DFT results

Compound & Space group & Case & Theory & Shear modulus [GPa] & Young's modulus [GPa] \\
\hline
FeGe8Y4 & Pmm2 & - & r2SCAN & 49 & 121 \\
Sr2ZnInSn2 & P63/mmc & - & r2SCAN & 21.5 & 54.2 \\
MnNi5 & Cmmm & - & r2SCAN & 100 & 255 \\
InO8P2Y & I-4m2 & - & r2SCAN & 65 & 171 \\
LaIn2Br5 & Pnma & - & r2SCAN & 9 & 23 \\
PbSc2O2 & I4/mmm & - & r2SCAN & 30.3 & 80 \\
IrO16Ru7 & Immm & - & r2SCAN & 108 & 286 \\
Li2O5S2Sc2Sr3 & I4/mmm & - & r2SCAN & 50 & 125 \\
Cs2I6Si & Fm-3m & - & r²SCAN+rVV10 & 8 & 20 \\
BaInNdO4 & P2_1/c & - & r²SCAN+rVV10 & 50 & 130 \\
NdTh8 & I4/mmm & - & r2SCAN & 37 & 90 \\
CaF6Te & Fm-3m & - & r2SCAN & 21 & 57 \\
As4Ga4HgSe & R3m & - & r²SCAN+rVV10 & 38 & 97 \\
Ir3Li & P6_3/mmc & spin-paired calculation & r2SCAN & 73.8 & 203 \\
BeI4Li2 & I-42m & - & r²SCAN+rVV10 & 6 & 15 \\
C3TiV2 & Immm & - & r2SCAN & 218 & 527 \\
MgOSc2 & R-3m & - & r2SCAN & 42.3 & 108 \\
ScGa7N8 & Cm & - & r2SCAN & 95 & 244 \\
CoGe2Zr & Pbam & - & r2SCAN & 88 & 219 \\
double perovskite AgCs2F6In & Fm-3m & - & r²SCAN+rVV10 & 17 & 45 \\
Ga2O5Si & Pnnm & - & r2SCAN & 73 & 188 \\
beta-MgMoO4 & - & - & r²SCAN+U & 34 & 91 \\
Fe2P2O7 & P21/c & - & r²SCAN+U & 53 & 136 \\
AsMg2P3Sn2 & C2 & - & r2SCAN & 28 & 73 \\